First-principles data

Crystal	Case	Theory	Remark	Result
H-covered Si(111)	reaction SiH3CH3(g) + H* → SiH2CH3* + H2(g) (exchange with a surface group; the two bonds swap partners) at a surface Si atom, in-plane supercell area 1.15 nm²	HSE06-D3(BJ)//r2SCAN+rVV10	not checked against measurements	activation barrier relative to the adsorbed state 2.37 eV; ETS relative to separated reactants 2.12 eV; activation energy of the reverse reaction starting from the adsorbed products 2.51 eV; energetic span of the reaction path, desorption included (largest rise from any state to a later one) 2.37 eV
the reaction MoH2(EtCp)2* → MoH2(cyclo[C(CHCH3)CHCHCHCH])(EtCp)* + H* on Mo(110) precovered with 1.7 (EtCp) per nm²	1.75 nm² cell	harmonic transition-state theory on optB88-vdW//rev-vdW-DF2	the same calculation in rev-vdW-DF2 missed its lab check on clean surfaces' barriers; may be too fast, as any rise to the separated fragments isn't counted	log10(reaction probability per collision from the gas) at 300 °C, site blocking by the layer ignored 0.0
dissociation of adsorbed PH3 into PH2* and H* on Al-terminated NiAl(100)	-	r2SCAN+rVV10//rev-vdW-DF2	the same calculation in rev-vdW-DF2 missed its lab check	reaction barrier measured from the adsorbed reactant 0.41 eV; apparent activation barrier, referenced to the gas-phase reactant -0.56 eV
Rh in place of one W atom 4.6 Å below the W(100) surface	-	BEEF-vdW on rescaled rev-vdW-DF2 geometries	the same calculation in rev-vdW-DF2 missed its lab check on pure metals	formation energy of substitutional Rh on the W site (referenced to the elemental solids) 0.73 eV